DFT results

| Crystal | Symmetry | System | Functional | Remark | Result |
|---|---|---|---|---|---|
| CdInSbSe | R3m | same cell size and shape as CdInAsSe | HSE06 | - | theoretical band gap 0.55 eV |
| Zr2VW | R-3m | - | PBEsol+SOC | - | net moment 0.00 μB/atom |
| LaAuAl$_{3}$ | I4mm | - | r²SCAN+rVV10 | - | volume 20.7 Å³/atom |
| V5Mo3 | Pmm2 | - | PBEsol | - | lowest optical phonon at the zone centre (negative if imaginary) 141.8 cm⁻¹; electron-phonon coupling constant λ 0.506; electrons' mean free path at 300 K 5.483 nm |
| Sr$_{2}$Ga$_{2}$Al$_{2}$TeS$_{7}$ | Cm | +2.4% uniaxial deformation along [100], cell otherwise fixed | r2SCAN | - | static permittivity 9.8 |
| In$_{2}$TeS | Pmn2$_{1}$ | -1% axial strain in the [001] direction | B3LYP | - | theoretical band gap 2.20 eV |
| MgPtSi | F$\bar{4}$3m | - | HSE06 | without LO-TO splitting | top optical phonon 307 cm-1 |
| BaAu2BP | I4mm | - | PBEsol | - | lowest optical phonon at the zone centre (negative if imaginary) 34.95 cm⁻¹ |
| Cs$_{2}$ScInTe$_{4}$ | C2 | - | r2SCAN | - | volume 45.2 Å³/atom |
| Mg$_{3}$ZnGe$_{4}$As$_{8}$ | P1 | - | HISS | - | mean electron mass 0.13 m_e |
| Pt$_{2}$CuAl | P4/mmm | - | r2SCAN | - | density of states within about 0.4 eV of the Fermi level 0.200 states/eV per atom |
| Al2InGa2As5 | Cm | - | HISS | - | hole mass (harmonic mean over directions) 0.236 m_e; energy of mixing from Al3Ga2As5 and In3Ga2As5 in the Imm2 structure 4.105 meV/atom |